Calculated properties

Crystal, Symmetry, Case, Method, Remark, Result
bare wurtzite ZnO(10-10), -, "recoil ejection of Zn from the surface, kick 50° from the outward normal at a random open azimuth to the Zn atom, which has 3 Zn-O bonds to the surface and lies 0.34 Å below the highest atom, 1.34 nm² cell at 0 K", r²SCAN molecular dynamics, not checked against measurements, "estimated residual outward kinetic energy of Zn after escape, for a recoil energy of 11.18 eV 0.44 eV; estimated residual outward kinetic energy of Zn after escape, for a recoil energy of 12.2 eV 1.17 eV; estimated residual outward kinetic energy of Zn after escape, for a recoil energy of 14.52 eV 2.55 eV"
hydrogen-terminated germanium (111) with one Ge-H bond per top-layer atom, -, "etch step (*Ge)SiH2F + HCl(g) → *GeH + SiH2ClF(g) (HCl breaking the last Si-Ge back bond), 1.25 nm² supercell", HSE06-D3(BJ)//r²SCAN+rVV10, "its k-points omit Γ, so the gap may be too wide", lowest unoccupied energy level of the slab relative to vacuum after the reaction step and removal of any gaseous product -3.06 eV
amorphous GaZnO_x (Ga/Zn = 2/1), -, "Ga atom (bonded to 4 O at 1.82 to 1.86 Å) (the 3rd highest in coupling of 4 such), undefected host, quenched structure no. 8", LAK on r²SCAN geometries, "such values missed their lab check; a learned potential made the glass; the sign means little, as η is near 1", ⁷¹Ga QCC (C_Q) -11.0 MHz
rutile SnO2, P4_2/mnm, "substitutional Mn on the Sn site, charge 0, spin 3/2, about D2h symmetry, nucleus: O with 1 Mn at 1.96 Å and 2 Sn at 2.09 Å, 1.96 Å from the atom with the most spin, mean of 2 alike", PBEsol on HSE06 geometries, -, isotropic part of the ¹⁷O hyperfine tensor 0.97 MHz; uniaxial hyperfine constant b of the oxygen-17 nucleus (A∥ = a + 2b) 2.35 MHz; oxygen-17 quadrupole coupling constant (QCC) 6.95 MHz; N↑ − N↓ in the atom's Voronoi cell 0.020 electrons
β-Si3N4(0001) with 6.0 Cl and 6.0 NH per nm², -, "etch step (*N)2(*NH)SiCl + HF(g) + HF(g) → (*N)(*NH)SiClF + *NH + HF(g) (HF breaking the Si-N back bond (to *N), with a second HF as the proton's relay), 1.50 nm² cell", HSE06-D3(BJ)//r²SCAN+rVV10, not checked against measurements; a better way to the gas may need less, E_des of the gaseous product 0.21 eV
wurtzite BeO with Mg on 8.33% of the cation sites, -, "stress-free, one quasi-random Be44Mg4O48 cell, uniform polarization reversal through the layered hexagonal structure", GGA-PBEsol, not checked against measurements, "transition-state energy for polarization switching, relative to the initial polar state 270.5 meV per formula unit; energy difference between the reversed and initial states at fixed dopant positions 0.3 meV per formula unit"
CH3/Ru(0001) precovered with dmpd at a density of 1.3 nm⁻², -, "1.59 nm² cell, dmpd: 2,4-dimethylpentadienyl", rev-vdW-DF2, this method missed its lab check on clean surfaces, Ead (negative = bound) -2.32 eV
atomic H adsorbed on Si-terminated CoSi2(111) precovered with 3.4 (EtCp) per nm², -, 1.49 nm² surface supercell, rev-vdW-DF2, this method missed its lab check on clean surfaces; the layer has a lower arrangement that the search missed; the clean surface's cell may differ in width, "change in adsorbate binding energy from the clean surface (positive = weakened, negative = strengthened) -0.15 eV"
amorphous phase of In-Ga-Zn-O with 2:1:2 cation stoichiometry, -, "O atom (bonded to 3 In and 1 Zn at 1.99 to 2.31 Å), undefected host, quenched structure no. 6", LAK on r²SCAN geometries, such values missed their lab check; a learned potential made the glass, NQCC C_Q for ¹⁷O 1.72 MHz
tetragonal tantalum nitride Ta4N5, I4/m, "substitutional Zr on the Ta site, chemical-potential range limited by precipitation of the pure elements or by vacancies forming spontaneously, without other compounds as competing phases", PBEsol on r²SCAN geometries, not checked against measurements, "Zr impurity formation energy in the Ta-rich limit, referenced to bulk Zr -1.09 eV; Zr impurity formation energy in the N-rich limit, referenced to bulk Zr -3.92 eV"
"α-quartz SiO2(0001) with 9.7 geminal silanols per nm², then modified (added HCl: 4.2 per nm²)", -, "recoil ejection of H2O from the surface, kick along the outward normal to the group H2O as a whole, which has 1 O-Si bond to the surface and whose O lies 3.30 Å below the highest atom, 1.44 nm² cell at 0 K", r2SCAN meta-GGA, not checked against measurements, rigid separation energy of neutral H2O from the surface (no atoms relaxed) 4.49 eV
diamond cubic Si, Fd-3m, "Zn-Sb pair (Zn(Si)–Sb(Si)), lowest-energy configuration for each charge state", DD-r²SCAN, -, lowest eigenvalue of the elastic dipole tensor in charge state 0 (positive for lattice expansion) 3.4 eV; middle principal value of the elastic dipole tensor Pij at q = 0 (positive = expands the crystal) 10.0 eV; largest eigenvalue of the defect force-dipole tensor at charge 0 (positive when the defect expands the lattice) 10.8 eV
cubic Al, Fm-3m, "randomly placed Br atoms on Al sites, 2.9 defects per 100 lattice sites", GGA-PBEsol, many defects may have changed form on relaxing, "rms displacement u_rms of atoms from their lattice sites 0.18 Å; maximum principal strain across cells, referenced to the volume-matched perfect crystal, with an uncertainty of up to 2 percentage points 2.0 %"
sapphire (Al2O3), -, "substitutional Te on the O site, net magnetization 0 μB (q = 0), 1 μB (q = -1)", HISS, one charge is never the lowest (negative U); one vibration describes it poorly; from an extrapolated curve; such values missed their lab check, dimensionless Huang–Rhys coupling constant S for the defect relaxing in charge state -1 from its charge 0 geometry 100
solid Re(Et)O3, -, "molecular crystal, space group P21/c, 4 formula units per primitive cell", r²SCAN-D4//rev-vdW-DF2, the same calculation in rev-vdW-DF2 missed its lab check on differences between like compounds, "static energy of sublimation ΔE_sub, phonons and molecular vibrations excluded 74.7 kJ mol⁻¹; subl. enthalpy (298 K) 70.4 kJ mol⁻¹; D4 dispersion correction to the static sublimation energy 32.3 kJ mol⁻¹"
bare NiO(100), -, "reaction NiCl2(NH3)* + NH3(g) → NiCl2(NH3)2* at a top Ni atom (originally bonded to 5 O), 1.38 nm² cell", HSE06-D3(BJ)//r²SCAN+rVV10, not checked against measurements, reaction energy for uptake of the ligand -0.65 eV
the second transition state in the aqueous cleavage of the Si-Si bond of Si(SiH3)2F-SiH3 (a cluster model of silicon) by HF2⁻ with NH4⁺, -, "3 further explicit waters, etchant at 1 mol/L, its parts already together, associative path; at this point: Si-Si breaks and 2 H transfers", ωB97M-V/SMD//B3LYP-D4, -, Si-Si Wiberg bond order (bond to the leaving group) 0.06; q_IAO(central Si) 1.13 e; IAO charge q(Si) of the leaving atom -0.14 e
hexagonal beryllium oxide BeO, P6_3mc, "WZ, (0001)[1-100] shear loading, other σij = 0", r2SCAN meta-GGA, -, lowest Christoffel eigenvalue ρv² over all propagation directions at 28% shear strain 20.9 GPa
clean Ta(110), -, "C atom (bonded to 3 H and Si; one of 5 alike) of intact adsorbed SiMe3(NHSiMe3), at a coverage of 0.81/nm²", r²SCAN ΔSCF on r²SCAN+rVV10 geometries, "not checked against measurements; the hole is probably overscreened in this small cell; a charge-transfer final state, so the main line may lie higher", "core-level C 1s binding-energy shift (relative to C bonded to 3 H and Si in gaseous SiMe3(NHSiMe3), after adding the adsorbate-free surface's work function) 0.47 eV; final-state (screening) part of the C 1s shift (relative to C bonded to 3 H and Si in gaseous SiMe3(NHSiMe3), after adding the adsorbate-free surface's work function) -1.40 eV"
surface reaction SiH4_ad → SiH3_ad + H_ad on Si-terminated Mo3Si(110) in the presence of 7.4 coadsorbed Br per nm², -, 1.35 nm² surface supercell, optB88-vdW//rev-vdW-DF2, "not checked against measurements; the layer rearranges into a higher form than its reference, and a lower one may exist; an adsorbed state may be short-lived", "reaction energy E_rxn, non-interacting separate adsorbates 0.56 eV"
w-AlN, -, "Ti-Li pair (Ti(Al)–Li(Al)), charge 0, spin 1/2, about Cs symmetry, nucleus: Ti with 4 N at 1.84 to 1.93 Å, part of the defect, 4.97 Å from the atom with the most spin", HSE06 hybrid DFT, transition-metal guests' couplings missed their lab check, ⁴⁷Ti hyperfine matrix eigenvalue with the smallest absolute value -0.54 MHz; ⁴⁷Ti hyperfine matrix eigenvalue with the second-largest absolute value -0.58 MHz; principal titanium-47 hyperfine parameter of greatest magnitude -0.86 MHz; core correction A1c to the isotropic ⁴⁷Ti HFCC 0.08 MHz
AlH2(EtCp) adsorbed on Al-terminated NiAl(100), -, -, rev-vdW-DF2, "an adsorbate's ring lies on the surface, and has nearly left its metal", zero-point energy change on adsorption (ΔZPE) -0.03 eV; Bader charge on the adsorbate (net) -2.91 e; work function change upon adsorption at one adsorbate per 1.0 nm² -0.11 eV; highest harmonic vibrational frequency of the adsorbate 2998 cm^-1
monoclinic HfO2, P21/c, "La on Hf's site next to S on O's site, charge 0, spin 1/2, on the O site with 3 Hf at a mean 2.08 Å, about C1 symmetry, nucleus: Hf with 7 O at 2.05 to 2.26 Å and 1 S at 2.74 Å, 2.74 Å from the atom with the most spin", PBEsol on HSE06 geometries, this charge is never the stable one, N↑ − N↓ in the atom's Voronoi cell -0.004 electrons
gaseous CrOF4, -, name: tetrafluorooxochromium, binary-encounter-Bethe (BEB) theory on Hartree-Fock orbitals with an ωB97M-V threshold, not checked against measurements; its ionization threshold is unsure, 15 eV total electron ionisation (EI) cross-section 0.0155 Å²; 20 eV total electron ionisation (EI) cross-section 0.393 Å²; 30 eV total electron ionisation (EI) cross-section 2.55 Å²
ordered Hf0.5Zr0.5O2, Pc, "vacancy-Mg pair (Va(O)–Mg(Hf)), O position, neighbour shell 2 Hf + 2 Zr averaging 2.19 Å, spin moment 1 μB at q = -1, 0 μB at q = -2, metastable at q = -1", HSE06 + one-dimensional multiphonon theory, "depends on where the coupling is taken; such values missed their lab check badly, and real capture can be far faster", "direct non-radiative multiphonon capture cross-section for electrons at 300 K, defect initially in charge state -1 2.5e-17 cm²; direct non-radiative multiphonon capture cross-section for electrons at 150 K, defect initially in charge state -1 5.5e-18 cm²; direct non-radiative multiphonon capture cross-section for electrons at 450 K, defect initially in charge state -1 5.1e-17 cm²; direct multiphonon rate coefficient for electron capture at T = 300 K into the defect with initial charge q = -1 2.1e-10 cm³/s; activation energy of the electron capture cross-section near 300 K, charge state -1 0.05 eV"
bare Cu2O(111), -, "reaction TiCl4 → TiCl3* + Cl* (dissociative adsorption), 1.24 nm² surface cell", RPBE//r²SCAN+rVV10, r2SCAN+rVV10 missed its lab check on barriers; other bonds change too, transition-state energy above the adsorbed reactants 0.35 eV; transition-state energy relative to the separated reactants -0.96 eV; energy barrier in the reverse direction 0.03 eV
wurtzite InN, P6_3mc, "substitutional La on the In site, direction-averaged, at a neutral defect density of 1e20 cm^-3", PBEsol (partly with r²SCAN force constants) + T-matrix and Boltzmann transport, the same calculation in r2SCAN missed its lab check; the host's gap nearly or wholly closes in this functional, lattice contribution to thermal conductivity at 300 K including boundary scattering with Lb = 20 nm 10.4 W/(m·K); lattice contribution to thermal conductivity at 300 K including boundary scattering with Lb = 100 nm 24.4 W/(m·K); lattice contribution to thermal conductivity at 300 K including boundary scattering with Lb = 1000 nm 45.1 W/(m·K)
amorphous phase of In-Ga-Zn-O with 1:4:1 cation stoichiometry, -, "Ga atom (bonded to 4 O; 3.00 Å from the defect) at an O vacancy (charge 0; the missing O was bonded to 2 Ga and 1 Zn; nearest metals Ga at 1.5 Å, Ga at 1.6 Å, Zn at 2.7 Å, Ga at 3.0 Å and Ga at 3.5 Å)", HSE06 on r²SCAN geometries, such values missed their lab check; a learned potential made the glass, ⁷¹Ga QCC (C_Q) -13.4 MHz
antipolar orthorhombic (Pbca) ZrO2 with Al on 6.25% of the cation sites and Ta on 6.25% of the cation sites, -, "clamped to the polar phase's (001) plane at +2% biaxial strain, in its own lowest orientation, one quasi-random Zr28Al2Ta2O64 cell", HSE06 on r²SCAN+rVV10 geometries, not checked against measurements, energy difference with respect to the film in the monoclinic phase 119.6 meV per formula unit
hexagonal La2O3, P-3m1, "Cr on La's site, charge 0, spin 3/2, about Cs symmetry", HSE06 hybrid DFT, -, total chromium spin population 2.79 electrons; total lanthanum spin population 0.03 electrons; total oxygen spin population 0.18 electrons
gas-phase ion-pair formation e⁻ + Sc(allyl)3 → Sc(allyl)2⁺ + allyl⁻ + e⁻, -, -, B2GP-PLYP-D3(BJ)//ωB97X-D3(BJ), not checked against measurements, 0 K thermochemical threshold energy 7.87 eV
bixbyite In2O3, Ia-3, "Zn-C pair (Zn(In)–C(O)), lowest-energy configuration for each charge state", r2SCAN meta-GGA, not checked against measurements, "algebraically smallest eigenvalue of Pij, the elastic dipole tensor, in the +3 charge state with EF at the valence-band edge (positive if the crystal expands) 9.0 eV; second-largest principal value of the elastic dipole tensor Pij at q = +3 with the Fermi level at the valence band edge (positive sign for expansion) 10.7 eV; highest principal component of the elastic dipole tensor, P_max (charge state +3, Fermi level at the valence band maximum, positive for expansion of the host) 18.6 eV"